With r2SCAN+D3(BJ), we obtain for a sheet of InGaSSe (two layers, parallel, Se over a hollow) an interlayer binding energy of the bilayer of 0.251 J/m^2.
With PET-OMAD-S+D3(BJ) (machine-learned potential), we obtain for a 2D form of BiSbTe<sub>3</sub> (bilayer, 0° twist, Te atop Te) an interlayer binding energy of the bilayer of 0.387 J/m^2.
With PBE+D3(BJ), we obtain for a 2D form of Pt<sub>3</sub>Se<sub>4</sub>Te<sub>2</sub> (bilayer, 180° twist, Se on top of Te) an interlayer binding energy of the bilayer of 0.672 J/m^2.
Calculations on a 2D form of molybdenum diselenide (bilayer, 180° twist, Se on top of Mo) with PBE+D3(BJ) yield an interlayer binding energy of the bilayer of 0.541 J/m^2.
With PBE+D3(BJ), we obtain for a sheet of ZrCl (two layers, turned 180°, Cl over Zr) an interlayer binding energy of the bilayer of 0.324 J/m^2.
With PBE+D3(BJ), we obtain for a 2D form of ordered In<sub>0.5</sub>Ga<sub>0.5</sub>Se<sub>0.5</sub>Te<sub>0.5</sub> (bilayer, 180° twist, Se on top of In) an interlayer binding energy of the bilayer of 0.299 J/m^2.
With PET-MAD-S 1.6+D3(BJ) (machine-learned potential), we obtain for a 2D form of tungsten diselenide (180°-twisted bilayer with Se in the hollow position) an interlayer binding energy of the bilayer of 0.452 J/m^2.
Calculations on a 2D form of cadmium(II) iodide (bilayer, parallel stacking, I over Cd) with DFT-LDA yield an interlayer binding energy of the bilayer of 0.147 J/m^2.